Computed values

Calculations on the (10-11) surface of CeCu2Zn3 (P6/mmm) (ending in half a plane of Zn over Cu) with r²SCAN yield a μ_loc (topmost Ce atoms) of 1.00 μ_B.

Calculations on the (10-11) surface of D019 Co3Pt (P63/mmc) (ending in 2 Co over CoPt) with r²SCAN yield a surface energy of 2.4 J/m^2.

With r²SCAN+rVV10, we obtain for the (010) triclinic C₁₄H₂₈Cu₂O₂₀ surface (No. 2) (terminated by H (out of HO), with H, H (out of H₂O), HO (out of H₂O), O (out of HO) and H beneath) an energy of occupied surface states above the valence band maximum of 0.13 eV and a directionally averaged tensile surface stress of 0.5 N/m.

Calculations on the point defect Hᵢ in tetragonal AlZn₂CuTe₄ (No. 121) with r²SCAN+rVV10 with HSE06 band edges yield a transition level ε(+/-) measured from the VBM of 0.78 eV and a transition level ε(+/-) measured down from the CBM of 1.48 eV.

With r²SCAN, we obtain for the (011) orthorhombic RhNi₂S₄ surface (No. 74) (Rh-terminated, with Ni beneath and, on the other side, Ni-terminated, with 4 S beneath) an avg. surface energy γs of 1.06 J/m^2 and a mean direction-averaged surface stress (tensile positive) of 0.0 N/m.

Calculations on the Al(Mg)–N(O) center in MgO (magnesium monoxide) with r²SCAN (remark: Al_Mg–N_O(+4) may not be converged) yield a metastable transition level ε(4+/3+) measured from the VBM of -0.68 eV.

With r²SCAN+rVV10 with HSE06 band edges, we obtain for F on S's site in HfS2 (P63/mmc) (in the growth that favours it most) a midgap formation energy of 0.26 eV.

Calculations on the (10-10) surface of Cs2HfF6 (P-3m1) (ending in Cs over F) with r²SCAN yield a directionally averaged tensile surface stress of 0.2 N/m.